Cd4Zn2Se5Te (Cm), neutral Zn vacancy (next to 2 Se and 2 Te), 36-atom cell
functional: r2SCAN meta-GGA
mean outward shift of the defect site's first shell of neighbours: -0.122 Å
largest shift of a host atom: 0.154 Å

RuPd3Si4 (Pm)
functional: r2SCAN meta-GGA
mean distance from Si to its 8 nearest neighbours: 2.548 Å

Co4Ni3 (P6_3/m), (0001) surface, 5.9 Å thick film
functional: DFT (PBEsol)
density of states within about 0.2 eV of the Fermi level: 1.115 states/eV per atom
spin polarisation near the Fermi level: -74.89 %
largest spin moment on one atom: 1.786 μB

Mg2HfGeO6 (R3)
functional: DFT (PBEsol)
volume: 10.6 Å³/atom

AgSbS (Pnma)
functional: DFT (PBEsol)
remark: without LO-TO splitting
top optical phonon: 339 cm-1

Y2NiSi2 (C2/m)
functional: vdW-DF3-opt2
density of states within about 0.2 eV of the Fermi level: 0.803 states/eV per atom

Hf3MnIr2 (P4/mmm), (110) surface, 6.9 Å thick film
functional: r2SCAN meta-GGA
mean distance to the nearest neighbour: 2.735 Å
distance between the film's outermost nuclei: 4.889 Å
shortest distance between two atoms: 2.654 Å

IGZO (R3m), Lu atom occupying an In lattice site, 1/4 substitution
functional: r²SCAN0
computed widest gap near the Fermi level: 4.331 eV
computed gap between filled and empty levels: 4.331 eV
observed: undoped InGaZnO4 (phase not stated): band gap = 3.4 eV